{"formula": "C15b MgYNi4", "xc": "LDA", "density of electronic states g(E) within roughly 0.2 eV on either side of the Fermi level [states/eV per atom]": 0.867}
{"formula": "SrRh2Se6 (strontium rhodium selenide)", "sg": "P-31m", "xc": "HISS", "density of electronic states g(E) within roughly 0.2 eV on either side of the Fermi level [states/eV per atom]": 0.303}
{"formula": "Ti-Cu-Al compound TiCu2Al", "sg": "P6_3/mmc", "xc": "SOGGA", "density of electronic states g(E) within roughly 0.2 eV on either side of the Fermi level [states/eV per atom]": 0.423}
{"formula": "Pt5GeP", "sg": "P4/mmm", "xc": "GAM", "density of electronic states g(E) within roughly 0.2 eV on either side of the Fermi level [states/eV per atom]": 0.411, "isotropic shear modulus μ (Hill approximation) [GPa]": 68.80, "Hill-averaged Young's modulus [GPa]": 184.5, "C11 [GPa]": 276.0, "C12 [GPa]": 213.2, "C13 [GPa]": 118.7}
{"formula": "Hf5Ta", "sg": "P-62m", "xc": "HSE12s+SOC", "density of electronic states g(E) within roughly 0.2 eV on either side of the Fermi level [states/eV per atom]": 0.887}
{"formula": "Cu-Fe-Bi compound CuFeBi", "sg": "P4/nmm", "xc": "PBEsol", "density of electronic states g(E) within roughly 0.2 eV on either side of the Fermi level [states/eV per atom]": 0.405, "spin polarization ratio near the Fermi energy [%]": -8.71, "largest atomic spin magnetic moment [μ_B]": 2.468, "orbital magnetic moment of the most magnetic element [μ_B]": 0.116}
{"formula": "V2Cr2C3", "sg": "C2/m", "xc": "SCAN", "density of electronic states g(E) within roughly 0.2 eV on either side of the Fermi level [states/eV per atom]": 0.628}
{"formula": "Au-Bi compound Au2Bi3", "sg": "P6_3/mmc", "xc": "r²SCAN", "density of electronic states g(E) within roughly 0.2 eV on either side of the Fermi level [states/eV per atom]": 0.447, "isotropic shear modulus μ (Hill approximation) [GPa]": 4.02, "Hill-averaged Young's modulus [GPa]": 11.85, "C11 [GPa]": 81.84, "C12 [GPa]": 79.38, "C13 [GPa]": 65.39}
{"formula": "FePtPd3Ir3", "sg": "Pmm2", "xc": "PBEsol", "density of electronic states g(E) within roughly 0.2 eV on either side of the Fermi level [states/eV per atom]": 1.087, "spin polarization ratio near the Fermi energy [%]": 0.26, "largest atomic spin magnetic moment [μ_B]": 2.978}
{"formula": "Sc2TiC3", "sg": "P-3m1", "xc": "r²SCAN", "density of electronic states g(E) within roughly 0.2 eV on either side of the Fermi level [states/eV per atom]": 0.504}
{"formula": "Sc3C2 (scandium carbide)", "sg": "R-3m", "case": "external pressure of 10 GPa", "xc": "revTPSS", "density of electronic states g(E) within roughly 0.2 eV on either side of the Fermi level [states/eV per atom]": 0.479}
{"formula": "Au-Pt compound Au4Pt3", "sg": "Imm2", "case": "using the Ru4Pt3 cell parameters", "xc": "GAM", "density of electronic states g(E) within roughly 0.2 eV on either side of the Fermi level [states/eV per atom]": 0.609}